Simulation summary

HSE06 ΔSCF on r²SCAN geometries predicts that an O atom (neighbours Zn at 1.90 Å (which has 4 O), Ga at 1.95 Å (5 O), Zn at 1.98 Å (4 O), In at 2.32 Å (6 O)) in reduced-density amorphous InGaZnO4 (ρ = 5.53 g cm⁻³) (melt-quench model no. 1, without defects) (remark: not checked against measurements; a learned potential made the glass) has a XPS chemical shift ΔE_b of the O 1s level relative to its mean in the defect-free film of 0.38 eV.
rev-vdW-DF2//r²SCAN+rVV10 gives the reaction O-H* + MoO2Cl2 → O-MoO2Cl* + HCl at a full inhibitor layer of 1,3-diisopropylimidazol-2-ylidene (bound by IiPr → IiPr*; 0.9 per nm²) on amorphous Al2O3 with 7.2 OH per nm² (1.11 nm² cell) (remark: not checked against measurements; one patch of a glass that a learned potential made; the slab has a lower form) a transition-state energy referenced to the reactants at infinite separation of -0.88 eV, a ΔE‡ (from the adsorbed state) of 0.69 eV, a reaction energy to the adsorbed products, relative to the separated reactants of -1.60 eV and an overall reaction energy, separated reactants to separated products of -0.95 eV.
B2GP-PLYP-D3(BJ)//ωB97X-D3(BJ) predicts that WCl3⁻ formation by electron attachment to gas-phase WCl3Br with loss of a neutral bromine atom (remark: not checked against measurements) has a thermodynamic threshold (T = 0 K) of 1.62 eV.
transition-state theory on rev-vdW-DF2//r²SCAN+rVV10 predicts that the reaction HfCp(OMe)3 → C8H13HfO3* + H* (by C-H scission; HfCp(OMe)3 = (cyclopentadienyl)trimethoxohafnium) on Cu (111), bare (in-plane cell area 0.88 nm², pressure of the gas 10 Pa) (remark: this method missed its lab check on sticking probabilities; assumes that the H is carried off; crowded by its periodic images; with estimated vibrations) has a log10 of the net rate per site in s⁻¹ at 150 °C, ignoring competing reactions of -8.8, a log10 of the net rate per site in s⁻¹ at 250 °C, ignoring competing reactions of -7.9, a log10 of the net rate per site in s⁻¹ at 350 °C, ignoring competing reactions of -7.3 and a log10 of the net rate per site in s⁻¹ at 450 °C, ignoring competing reactions of -6.8.
r²SCAN on HSE06 geometries predicts that N(O) in cassiterite (SnO2) (charge +2, spin 1/2, about C1 symmetry, nucleus: O with 3 Sn at 2.07 to 2.09 Å, 2.55 Å from the atom with the most spin) (remark: this charge is never the stable one; in a test radical the isotropic part was over 25% off the all-electron value) has a ¹⁷O hyperfine coupling (A_xx + A_yy + A_zz)/3 of -7.89 MHz and a ¹⁷O anisotropic hfi parameter (A∥ − a)/2 of -10.6 MHz.
r2SCAN predicts that the (As(Si)–O(i)) defect complex in 4H-SiC (4H polytype, charge +1, on the Si site with 4 C at 1.88 to 1.89 Å and the C site with 4 Si at 1.88 to 1.90 Å, atom: O with 1 C at 1.38 Å and 2 Si at 1.60 to 2.05 Å, part of the defect) has a ground-state partial charge on oxygen from Bader analysis of -1.47 e.
harmonic transition-state theory on rev-vdW-DF2 predicts that CH3C(CH)CC(CH)CH3* → CH3C(C)CC(CH)CH3* + H* on Ru(10-11) (remark: this method missed its lab check on barriers) has a log10 k_fwd (s⁻¹) at 200 °C of 8.2, a log10 k_fwd (s⁻¹) at 300 °C of 9.1, a log10 k_fwd (s⁻¹) at 400 °C of 9.8 and a log10 of the reverse reaction rate per site in s⁻¹ at unit coverages and 300 °C of 5.3.
harmonic transition-state theory on optB88-vdW//rev-vdW-DF2 gives Al(C2H5)2(acac)* → Al(C2H5)2* + acac* on CoAl(110) (Al/Co termination) (acac: acetylacetonate) (remark: the same calculation in rev-vdW-DF2 missed its lab check on barriers; the program warned about an electronic state; DFT didn't follow the whole path) a log10 k_fwd (s⁻¹) at 200 °C of 2.2, a log10 k_fwd (s⁻¹) at 300 °C of 4.1, a log10 k_fwd (s⁻¹) at 400 °C of 5.5, a log10 of the reverse reaction rate per site in s⁻¹ at unit coverages and 300 °C of 8.4 and a reactive sticking coefficient at 300 °C (log10) of -0.3.
r2SCAN gives a-SiOC with 9% C and no H, with a single La interstitial (charge state +1, ground-state site in each structural model, averaged over models) (remark: the glass is a bond-switching model) a Bader charge on the La atom of 2.12 e and a net spin moment of 0 μB.
r2SCAN gives the 84 O atoms in In-Ga-Zn oxide (amorphous, 1:1:4 metal atomic ratio) (melt-quench model no. 1, without defects) (remark: not checked against measurements; a learned potential made the glass) a standard deviation of the initial-state O 1s core-level shift across atoms of 0.31 eV, a min. O 1s ΔE_B (initial state, vs. mean) of -0.95 eV and a largest positive deviation of the initial-state O 1s core-electron binding energy (CEBE) from its mean over the atoms of 0.80 eV.
ωB97M-V/SMD//B3LYP-D4 with no outer waters gives the binding of Cl⁻ to [IrCl5(H2O)]²⁻ in water to give [IrCl6]³⁻ and H2O (remark: this method missed its lab check; the method's mean absolute error on like measurements is 8.1 log units) a log K for binding at 25 °C of -0.6 and a ΔG°_rxn(25 °C) of 3.4 kJ mol⁻¹.
HSE06 predicts that C on N's site next to Ge on Si's site in β-Si3N4 [P63/m] (charge 0, spin 1/2, on the N site with 3 Si at a mean 1.73 Å, about Cs symmetry, nucleus: Ge with 3 N at 1.82 Å and 1 C at 1.86 Å, part of the defect, 1.86 Å from the atom with the most spin) has a ⁷³Ge quadrupolar coupling constant of 40.0 MHz, a η_Q of 0.29, a net unpaired spin inside the atomic Voronoi polyhedron of 0.008 electrons, a s-orbital spin population in the atom's PAW sphere of -0.006 electrons, a PAW-sphere p spin population of the atom of -0.008 electrons and a d contribution to the site's PAW-sphere spin magnetisation of 0.011 electrons.
B2GP-PLYP-D3(BJ)//ωB97X-D3(BJ) predicts that the gas-phase dissociative ionization e⁻ + RhI(CO)2 → Rh(CO)2⁺ + I + 2 e⁻ (remark: not checked against measurements; a ground state's spin is unsure) has a thermodynamic threshold (T = 0 K) of 10.66 eV.
r²SCAN+rVV10 gives tetragonal-phase (P4mm) PbTiO3(001) with SrO-terminated SrRuO3(001) top and bottom contacts shorted together (17 cation planes thick, ending in TiO2, cubic perovskite SrRuO3 strained to fit the film, abrupt single-domain model, with Hf in place of all the outermost cations at its top interface) (remark: not checked against measurements; carriers spilled into the film in r2SCAN+rVV10, so barriers and fields reflect a pinned band edge, not the interface) a first-order offset voltage applied to the top electrode to make P_up and P_down equally stable of -0.31 V.
r²SCAN-D4//ωB97X-D3(BJ) gives the homogeneous gas-phase silylation step TiI4 + SiHCl3 → Ti(SiCl3)I3 + HI (remark: not checked against measurements) a molar reaction enthalpy Δ_rH at T = 298 K of 160.3 kJ mol⁻¹.
rev-vdW-DF2 gives the reaction cyclo[CH2CH2CH2CH2CH]* → cyclo[CH2CH2CH2CHCH]* + H* on Co/Si-terminated CoSi(100) a transition-state C–H bond length for the bond being broken of 1.54 Å, a rigid-slab imaginary frequency at the first-order saddle point, given as a positive number of 798 cm⁻¹, a transition-state net Bader charge of the adsorbate of -0.17 e and a ΔE_ZPE‡ for the forward reaction of -0.13 eV.
r²SCAN ΔSCF gives v(O) in cubic Sc2O3 (charge +2, atom: O with 4 Sc at 2.00 to 2.34 Å, 2.7 Å from the defect) (remark: such values missed their lab check) an O 1s core-electron binding energy shift (ΔCEBE) relative to the pristine lattice of 0.72 eV, an initial-state contribution to the O 1s core-level shift relative to the perfect crystal of 0.80 eV and a core-hole screening component of the oxygen 1s XPS chemical shift vs. the defect-free crystal of -0.08 eV.
LAK on r²SCAN geometries gives a Ga atom (bonded to 4 O at 1.83 to 1.92 Å) in In-Ga-Zn oxide (amorphous, 2:1:2 metal atomic ratio) (melt-quench model no. 4, without defects) (remark: such values missed their lab check; a learned potential made the glass) a gallium-71 quadrupolar coupling C_Q of 12.5 MHz.
CCSD(T)//ωB97X-D3(BJ) predicts that the gas-phase dissociation Co(OMe)2 → Co(OMe) + OCH3 (remark: not checked against measurements; a ground state's spin is unsure) has a 0 K bond dissociation energy of 4.15 eV.
r2SCAN predicts that Cl substituting for Ir at the Σ5 (310)[001] symmetric tilt grain boundary in IrAl with the CsCl structure (one solute per 0.85 nm² of GB, occupying the most loosely packed Ir site) (remark: not checked against measurements; the solute relaxes over 1 Å off that site) has a ΔE_seg from a substitutional site in bulk IrAl (negative = attractive) of -1.94 eV.
r²SCAN-D4//ωB97X-D3(BJ) predicts that the gas-phase dissociative electron attachment e⁻ + In(EtCp)Me2 → InMe2⁻ + EtCp (remark: not checked against measurements) has a thermodynamic threshold (T = 0 K) of 1.20 eV.
r²SCAN+rVV10 predicts that the band of the symmetric C-H stretch of CH3 bonded to C (6 modes per cell) at the reacting site after the step O-H* + Mo(NtBu)2(NMe2)2 → O-Mo(NtBu)2(NMe2)* + HNMe2 on hydroxylated α-cristobalite SiO2(101) (single silanols, 4.9 OH/nm²) (1.6 nm² per periodic cell) (remark: not checked against measurements; the product may have lower forms) has an out-of-plane IR intensity per cell of 41 km/mol.
r²SCAN-D4//ωB97X-D3(BJ) predicts that the gas-phase formation of SiH2ClOCH3 and HCl from SiH2Cl2 and CH3OH by protonolysis has a molar reaction enthalpy Δ_rH at T = 298 K of -15.0 kJ mol⁻¹.
r²SCAN+rVV10 with PBEsol's Born charges and ε∞ predicts that perovskite SrTiO3 with 3 Ba for Sr in 4 formula units (lowest arrangement found, (001) film clamped to the lattice of SrVO3, space group P4mm, pseudocubic axes a ≤ b, single domain at 0 K and fixed strain) (remark: this method missed its lab check; functionals give different forms of the perovskite cell; for one orientation of the dopants; the cell is polar, so this may be a frozen ferroelectric's response; omits the quantum motion that keeps real SrTiO3 non-polar) has a mean zero-frequency dielectric permittivity ε(0) of 39.3, a static relative permittivity along the film normal of 18.4, a static k-value in the a direction of 49.8, a static κ along the b axis of 49.8 and a c-axis static κ of 18.4.
PBE0-D3(BJ)//ωB97X-D3(BJ) gives the gas-phase ion-pair formation e⁻ + Ti(OEt) → Ti⁺ + OEt⁻ + e⁻ (remark: not checked against measurements; a ground state's spin is unsure) a thermodynamic threshold (T = 0 K) of 9.05 eV.
PBEsol gives N(O) in bixbyite In2O3 [Ia-3] (uncharged, spin magnetic moment 1 μ_B) a N self-force constant along the softest principal axis of 6.2 eV/Å², an intermediate principal value of the onsite force-constant tensor Φ_ii of the nitrogen atom of 9.7 eV/Å² and an on-site force constant of N along the stiffest direction of 17.0 eV/Å².
HISS gives interstitial H in amorphous In-Zn oxide (In:Zn = 1:5) (150-atom sample no. 4) (remark: a learned potential made the glass; the activation energy is too high, to judge by measurements) a long-range migration barrier from the lowest-energy site, charge state +1 of 1.23 eV.
r2SCAN predicts that cation-anion co-doped m-Hf0.5Zr0.5O2 (P21/c), La on 3.12% of cation sites, F on 1.56% of anion sites (zero pressure, one Zr16Hf15LaO63F SQS) (remark: not checked against measurements) has a direction-averaged optical permittivity of 4.67.
harmonic transition-state theory on RPBE//rev-vdW-DF2 gives the bimolecular surface reaction of Zn(C2H5) and IrCl3 adsorbates to Zn(C2H5)Cl and IrCl2 adsorbates on the (111) face of iridium a log10 of the forward rate constant in site⁻¹ s⁻¹ at 200 °C and unit coverages of 2.3, a log10 of the forward rate constant in site⁻¹ s⁻¹ at 300 °C and unit coverages of 4.1 and a log10 of the forward rate constant in site⁻¹ s⁻¹ at 400 °C and unit coverages of 5.4.
HSE06-D3(BJ)//r²SCAN+rVV10 gives the reaction O-H* + Hf(NMe2)4 → O-Hf(NMe2)3* + HNMe2 (Hf(NMe2)4 = tetrakis(dimethylamido)hafnium) at a full inhibitor layer of chlorotrimethylsilane (bound by SiMe3Cl + H* → SiC3H9* + HCl; 2.5 per nm²), less one molecule per cell, on a-HfO2 slab with 6.7 surface OH per nm² (in-plane cell area 1.19 nm²) (remark: not checked against measurements; from a constrained structure, not a true saddle; one patch of a glass that a learned potential made) a transition-state energy referenced to the reactants at infinite separation of -1.22 eV and an E_TS(inhibited) − E_TS(uninhibited), each at its best site of 0.84 eV.
B2GP-PLYP-D3(BJ)//ωB97X-D3(BJ) predicts that the gas-phase dissociative electron attachment e⁻ + Ni(CO)(CNMe) → Ni(CO) + CNMe⁻ (as loosely held pieces) (CNMe: methyl isocyanide) (remark: not checked against measurements) has a thermodynamic threshold (T = 0 K) of 2.45 eV.
RPBE//r²SCAN+rVV10 predicts that the reaction Ge2H6(g) + H* → GeH3* + GeH4(g) (exchange with a surface group; the molecule's Ge atom gives one of its own H atoms to the leaving group, and takes the surface's) at a surface Si atom on H-passivated Si(001)-(2×1) with +1.5% biaxial in-plane strain (in-plane supercell area 2.44 nm²) (remark: not checked against measurements) has an E_ads before reaction (negative = bound) of 0.36 eV, a reaction energy ΔE, separated reactants → separated products of 0.03 eV, a ΔE_rxn from the separated reactants to the adsorbed products, prior to desorption of 0.21 eV and a desorption energy E_des (gaseous product) of -0.18 eV.